First-principles data

Within rev-vdW-DF2, Al(CH3CH(CH2)CH3)(CH3CH(CH3)O) adsorbed on Al-terminated Al3Ti(110) (remark: this method missed its lab check) is found to have an energy of formation from Al(s), CH$_4$(g), H$_2$O(g) and H$_2$(g) of 1.97 eV.
CHC on the Al/Sc-terminated (111) surface of Al$_3$Sc at an initial N coverage of 13.8 atoms nm⁻² (slab cell with a surface area of 1.16 nm²) was studied in optB88-vdW//rev-vdW-DF2 (remark: the same calculation in rev-vdW-DF2 missed its lab check on clean surfaces; the surface itself rearranges; the layer rearranges into a lower form than its reference; the layer is metastable), where its ΔE$_{form}$ (ref. CH$_4$(g) and H$_2$(g)) equals 2.93 eV and its adsorption energy penalty vs. the clean surface (positive = weaker binding) equals 0.07 eV.
Within r²SCAN+rVV10//rev-vdW-DF2, CH$_2$C(CH)CH$_2$ surface species on an MoSi$_2$(112) slab (tetragonal, Si-terminated) (remark: the same calculation in rev-vdW-DF2 missed its lab check) is found to have a ΔE$_{form}$ (ref. CH$_4$(g) and H$_2$(g)) of 3.74 eV.
Within HISS, H interstitial near the m-HfO$_2$(001)/a-SiO$_2$ interface (0.6 Å into the monoclinic HfO2 from interface 2, bonded to 1 O at charge +2, bonded to 1 Hf + 1 Si at charge -1, Fermi level at the VBM of monoclinic HfO2, against H2 molecules) (remark: one site in one model; a lower state of another sort isn't counted; the H stays a proton, with its electrons on the stack's own atoms; not checked against measurements) is found to have an E$_f$ (q = 0) of 2.23 eV.
Within optB88-vdW//rev-vdW-DF2, atomic P adsorbed on Al-terminated θ-CuAl2(001) (remark: the same calculation in rev-vdW-DF2 missed its lab check) is found to have a ΔE$_{form}$ (ref. PH$_3$(g) and H$_2$(g)) of -1.52 eV.
atomic Co adsorbed on Co/Si-terminated CoSi(100) precovered with 9.4 SiCl per nm² (slab cell with a surface area of 1.17 nm²) was studied in optB88-vdW//rev-vdW-DF2 (remark: the same calculation in rev-vdW-DF2 missed its lab check on clean surfaces), where its ΔE$_f$ (reference: Co(s)) equals -0.46 eV and its adsorption energy penalty vs. the clean surface (positive = weaker binding) equals -1.54 eV.
CHCHC on Rh(111) with 3.0 preadsorbed I atoms per nm² (slab cell with a surface area of 1.01 nm²) was studied in rev-vdW-DF2 (remark: this method missed its lab check on clean surfaces), where its ΔE$_{form}$ (ref. CH$_4$(g) and H$_2$(g)) equals 3.26 eV and its adsorption energy penalty vs. the clean surface (positive = weaker binding) equals 0.15 eV.
SiC/Mo$_3$Si(110) (Si-terminated) was studied in optB88-vdW//rev-vdW-DF2 (remark: the same calculation in rev-vdW-DF2 missed its lab check), where its formation energy w.r.t. CH$_4$(g) + SiH$_4$(g) + H$_2$(g) equals 1.54 eV.
Within DD-PBE0, molecular O$_2$ at an interstitial site in a-InGaZnO$_4$ with a reduced density of 5.53 g/cm³ (site next to a void, relaxing at q = 0 to triplet O$_2$ with no O–metal bonds, Fermi level at the CBM, referenced to gas-phase O$_2$) (remark: a learned potential made the glass; not checked against measurements, and a related check on crystals missed; without dispersion; one site in one model) is found to have an E$_f$ (q = 0) of 0.60 eV and an E$_f$ (q = -1) of -0.41 eV.
Within RPBE//rev-vdW-DF2, CH$_3$CH$_2$C/Mo(321) (remark: the same calculation in rev-vdW-DF2 missed its lab check) is found to have a ΔE$_{form}$ (ref. CH$_4$(g) and H$_2$(g)) of 2.51 eV.
Within RPBE//rev-vdW-DF2, cyclo[CH(SiCl)CHCHCHCH] adsorbed on Sc/Si-terminated ScSi(010) (axes c < a < b) (remark: the same calculation in rev-vdW-DF2 missed its lab check; the program warned about an electronic state; some starts fell apart, so it may be short-lived) is found to have an energy of formation from HCl(g), SiH$_4$(g), CH$_4$(g) and H$_2$(g) of 6.59 eV.
Hf(N(CH3)2)2(NH2) adsorbed on Hf/N-terminated HfN(100) was studied in optB88-vdW//rev-vdW-DF2 (remark: the same calculation in rev-vdW-DF2 missed its lab check; the program warned about an electronic state), where its energy of formation from Hf(s), CH$_4$(g), NH$_3$(g) and H$_2$(g) equals -0.59 eV.
Within RPBE//rev-vdW-DF2, CCHCHCH(C)O/Ir(211) (remark: the same calculation in rev-vdW-DF2 missed its lab check) is found to have a formation energy w.r.t. CH$_4$(g) + H$_2$O(g) + H$_2$(g) of 7.13 eV.
Within HSE06, substitutional N on the O site in amorphous In-Ga-O (In:Ga = 1:1) (site: O, original coordination: 2 Ga (1.90, 1.92 Å) + 1 In (2.24 Å), Fermi level: CBM, reference states: ½N$_2$ and ½O$_2$) (remark: a learned potential made the glass; not checked against measurements, and a related check on crystals missed; one site in one model; may include the glass's own relaxation; includes a lasting rearrangement of the glass) is found to have an E$_f$ (q = +1) of 4.85 eV.
Within rev-vdW-DF2, BO adsorbed on the Al/Ni-terminated NiAl(110) surface (remark: this method missed its lab check) is found to have a formation energy w.r.t. BH$_3$(g) + H$_2$O(g) + H$_2$(g) of -1.85 eV.
interstitial N$_2$ in a-InGaZnO with In:Ga:Zn = 3:2:1 (E$_F$ at the conduction band minimum, N$_2$ gas reservoir, average for sites adjoining voids) was studied in HSE06 (remark: a learned potential made the glass; not checked against measurements; without dispersion), where its E$_f$ (q = 0) equals 1.55 eV.